compound	symmetry	system	functional	remark	result
In-Ga-Zn oxide (amorphous, 10:1:1 metal atomic ratio)	-	O atom (bonded to 4 In at 2.15 to 2.21 Å), sample 4, generated by quenching, no defect introduced	r2SCAN with semicore states	such values missed their lab check; a learned potential made the glass; the sign means little, as η is near 1	¹⁷O QCC (C_Q) -1.05 MHz
hydroxylated m-ZrO₂(1̄11) with 4.5 bridging OH/nm²	-	reaction Ru(chd)(CO)3 → Ru(chd)(CO)2* + CO (Ru(chd)(CO)3 = tricarbonyl(1,3-cyclohexadiene)ruthenium), 1.33 nm² supercell	r2SCAN+rVV10	-	Ru–O separation at the saddle point for the bond that forms 2.54 Å; dTS(Ru–C) of the bond cleaved in the reaction 2.48 Å; lower limit on the imaginary-mode wavenumber at the TS 122 cm⁻¹; zero-point energy of the transition state less that of the separated reactants -0.02 eV
gaseous PtO	-	name: platinum monoxide	B2GP-PLYP-D3(BJ)//ωB97X-D3(BJ)	the singlet is spin-contaminated, so the true gap is probably about twice this	ΔE(triplet → singlet) excluding zero-point energy 0.29 eV
NiSi	Pnma	Mn on Ni's site	PBEsol + defect scattering theory	not checked against measurements; the functionals differ widely	Tr(Δρ0)/(3c) (c → 0) 16.3 μΩ cm per at.%